{"formula": "LaMnSi2", "sg": "Cmcm", "case": "(001) surface, 8.1 Å film", "xc": "r2SCAN meta-GGA", "remark": "doubtful", "workfunction [eV]": 3.6}
{"formula": "InAs", "xc": "DFT (PBEsol)", "remark": "doubtful", "polycrystalline longitudinal sound velocity [km s⁻¹]": 3.934, "shear sound speed (polycrystalline) [km s⁻¹]": 2.025, "Debye characteristic temperature from elastic data [K]": 221.6, "experiment": "longitudinal speed of sound 4.35 km/s, transverse speed of sound 2.35 km/s, Debye temperature 249 K (sphalerite)"}
{"formula": "Ge3C", "sg": "P6_3mc, No. 186", "case": "neutral Ge-on-C antisite defect, 32-atom host supercell", "xc": "GFN1-xTB (tight binding)", "DOS near E_F (about ±0.4 eV) [states/eV per atom]": 0.184}
{"formula": "Li3PS4", "sg": "I-42m, No. 121", "case": "(100)-oriented surface, 5.5 Å thick film", "xc": "PBE0@PBE", "calculated band-gap energy [eV]": 4.6}
{"formula": "ordered Mg0.5Zn0.5Se", "sg": "P3m1, No. 156", "xc": "PBEsol+D3(BJ)", "calculated minimum direct band gap [eV]": 1.438}
{"formula": "Al3Ga2InAs4P2", "sg": "P1, No. 1", "xc": "PET-OMAD-S (machine-learned potential)", "bulk modulus K [GPa]": 68}
{"formula": "FeMnTe2", "sg": "P-3m1, No. 164", "case": "(10-10)-oriented surface, 3.6 Å thick film", "xc": "DFT (PBE)", "avg. NN distance r_NN [Å]": 2.668, "slab thickness d between the centres of the outermost atoms [Å]": 2.426, "minimum nearest-neighbour distance [Å]": 2.662}
{"formula": "Sn8AuPd", "sg": "C222, No. 21", "case": "(010)-oriented surface, 17.4 Å thick film", "xc": "DFT (PBE)", "workfunction [eV]": 3.8}
{"formula": "AlGaInP3", "sg": "P3m1, No. 156", "case": "(11-20)-oriented surface, 4.0 Å thick film", "xc": "DFT (PBE)", "electron affinity χ [eV]": 3.7}
{"formula": "tetragonal InLiO2", "case": "(100)-oriented surface, 10.8 Å thick film", "xc": "r2SCAN meta-GGA", "VBM depth below vacuum [eV]": 5.6}
{"formula": "alpha-MoNa2O4", "case": "Ta atom occupying a Mo lattice site, 1 out of 8", "xc": "r2SCAN meta-GGA", "lattice parameter a [Å]": 9.086, "mean distance between the dopant and its 4 nearest neighbours [Å]": 1.857, "ΔV/V (per-atom volumes) [%]": 0.640}
{"formula": "ordered Sn0.5Ge0.5S", "sg": "Cm, No. 8", "case": "(010)-oriented surface, 4.0 Å thick film", "xc": "vdW-DF2", "remark": "doubtful: it includes the strain energy of another functional's geometry", "E_surf [J/m2]": 0.2}
{"formula": "Mo2W", "sg": "I4/mmm, No. 139", "case": "(001)-oriented surface, 18.8 Å thick film", "xc": "PET-OMAD-S (machine-learned potential)", "E_surf [J/m2]": 3.6}
{"formula": "CdBaAs2O7", "sg": "P-1, No. 2", "xc": "r2SCAN meta-GGA", "calculated band-gap energy [eV]": 3.2}
{"formula": "Be6TeS5", "sg": "Cm, No. 8", "xc": "DFT (PBEsol)", "mean separation ⟨d⟩ between sulfur and its 4 closest neighbors [Å]": 2.118, "mean separation ⟨d⟩ between tellurium and its 4 closest neighbors [Å]": 2.353}
{"formula": "ScSe", "case": "slab model of the (110) surface, ~12 Å thick, outermost Se replaced by S", "xc": "DFT (PBE)", "DOS near E_F (about ±0.2 eV) [states/eV per atom]": 0.586}